Sn5Se6 (space group C2/m), (10-1) surface, ending in Sn5Se6 over Sn5Se6; r2SCAN+rVV10; directionally averaged tensile surface stress: 0.1 N/m
Ba3TiS5 (space group #140), substitutional N on the S site (NS), site 16l at 0.15 0.65 0.35; r2SCAN+rVV10 with HSE06 band edges; (+1/-1) thermodynamic transition level above the valence band edge: 0.38 eV; (+1/-1) thermodynamic transition level below the conduction band edge: 1.83 eV
Li2MgBr4 (space group Cmmm), (010) surface, ending in half a plane of MgBr2 over Br; r2SCAN; directionally averaged tensile surface stress: 0.4 N/m
Zr3Fe3GaGe2 (space group P-62m), (10-10) surface, ending in Zr over Ge; r2SCAN; m_loc of the uppermost Fe sites: 2.93 μ_B
MgSn2O5 (space group #63), substitutional Fe on the Sn site (FeSn); HSE06 (remark: further charges may be stable); (+1/0) thermodynamic transition level above the valence band edge: 0.61 eV; (+1/0) thermodynamic transition level below the conduction band edge: 2.99 eV; (0/-1) thermodynamic transition level above the valence band edge: 1.48 eV; (0/-1) thermodynamic transition level below the conduction band edge: 2.12 eV
chalcopyrite AgGaS2 (space group I-42d), (101) surface, ending in Ag over S, from the bulk band edges; HSE06; electron affinity (EA): 3.94 eV
Zn2MnTa2O8 (space group C2/c), (110) surface, ending in Zn (out of ZnO) over O, O (out of ZnO) and Mn, from the bulk band edges; HSE06; electron affinity (EA): 2.03 eV
Sc3CuO (space group #63), (010)-oriented surface, top layer a half-occupied layer of Sc, then 2 O and, on the other side, top layer a half-occupied layer of Sc, then 2 Sc; r2SCAN; surface energy γ̄ (mean of top and bottom surfaces): 1.47 J/m^2; tensile surface stress averaged over both faces and all in-plane directions: 0.1 N/m
Ba2Si5N8 (space group Pmn21), La on Ba's site, site 2a at 0 0.12 0, in the growth that favours it most; r2SCAN with HSE06 band edges (remark: further charges may be stable); formation energy at the VBM for charge state +1: -2.28 eV
ScRh6P4 (space group #174), (20-21)-oriented surface, top layer P, then Rh; r2SCAN; workfunction: 4.65 eV
Pt2PdAl (space group Fmmm), (111) surface, ending in Pt over PtAl; r2SCAN; directionally averaged tensile surface stress: 2.2 N/m
GaN, substitutional Sc on the Ga site paired with substitutional B on the Ga site (ScGa–BGa); HSE06; pair binding energy (p-type limit, E_F = E_v, positive = bound): 0.46 eV; pair binding energy (E_F = E_v + E_g/2, positive = bound): 0.13 eV; pair binding energy (n-type limit, E_F = E_c, positive = bound): 0.13 eV; pair binding energy (neutral pair from neutral constituents, positive = bound): 0.13 eV
ordered AlAs0.5P0.5 (space group #115), substitutional Ni on the Al site (NiAl); r2SCAN with HSE06 band edges; (+1/0) thermodynamic transition level above the valence band edge: 0.25 eV; (+1/0) thermodynamic transition level below the conduction band edge: 1.67 eV; (0/-1) thermodynamic transition level above the valence band edge: 0.94 eV; (0/-1) thermodynamic transition level below the conduction band edge: 0.98 eV
brookite TiO2 (space group Pbca), S on O's site, site 8c at 0.18 0.51 0.35; DD-RSH-CAM (remark: further charges may be stable); (+4/0) thermodynamic transition level above the valence band edge: 3.05 eV; (+4/0) thermodynamic transition level below the conduction band edge: 1.63 eV
beta-Tl2TeO3, substitutional Cr on the Te site (CrTe); r2SCAN+rVV10 with HSE06 band edges; zero-phonon line for electron capture in charge state +2: 1.82 eV; structural relaxation energy after a defect of charge +2 captures an electron: 0.94 eV; avg. phonon energy (e⁻ capture at q = +2): 65 meV; classical energy barrier to non-radiative electron capture by the defect in charge state +2: 0.21 eV; peak emission energy E_em for electron capture at charge +2 (if radiative): 0.88 eV; PL FWHM (300 K, electron capture, initial charge +2): 0.63 eV
ErCuSn (space group P63/mmc), (20-21) surface, ending in half a plane of Er over Sn; r2SCAN; workfunction: 3.93 eV
TiGeTe6 (space group #12), substitutional As on the Te site (AsTe), site 4i at 0.35 0 0.98; r2SCAN+rVV10 with HSE06 band edges; (0/-1) thermodynamic transition level above the valence band edge: 0.01 eV; (0/-1) thermodynamic transition level below the conduction band edge: 0.55 eV
Ag2CdSiSe4 (space group I-42m), Ag vacancy, in the growth that favours it most; r2SCAN+rVV10 with HSE06 band edges; energy of defect formation with the Fermi level at the gap centre: -0.09 eV
InP, Al hopping between interstitial positions, singly positive; RPA+ on r2SCAN's orbitals; energy barrier for migration in three dimensions: 0.69 eV
ordered ZnSe0.25S0.75 (space group #160), vacancy on the Se sublattice (VSe); DD-RSH-CAM (remark: further charges may be stable); (+2/0) thermodynamic transition level above the valence band edge: 1.41 eV; (+2/0) thermodynamic transition level below the conduction band edge: 1.93 eV; (0/-2) thermodynamic transition level above the valence band edge: 3.07 eV; (0/-2) thermodynamic transition level below the conduction band edge: 0.27 eV
stannite Cu2CdSnS4, (102)-oriented surface, top layer 2 S, then Cu2CdSn, from the bulk band edges; HSE06; ionization energy: 5.77 eV
KIn3Cr2O8(OH)6 (space group #166), (01-12)-oriented surface, top layer 2 O, then 2 H, KIn, 2 H, 2 O, O, 2 O, O and CrH, from the bulk band edges; r2SCAN; ionization energy: 7.79 eV
TlTaS3 (space group #62), substitutional vanadium on the Ta site; r2SCAN with HSE06 band edges (remark: further charges may be stable); unpaired-electron count n_unp at a net charge of +2: 0.00; unpaired-electron count n_unp at a net charge of 0: 0.00; unpaired-electron count n_unp at a net charge of -1: 1
LuB2C2 (space group #127), (101)-oriented surface, top layer a half-occupied layer of Lu, then BC; r2SCAN; directionally averaged tensile surface stress: 1.8 N/m